First-principles data

Q: What does MACE-MPA-0 (machine-learned potential) give for InGaAlSb2As (space group C2, #5)?
A: The B_0 is 49 GPa.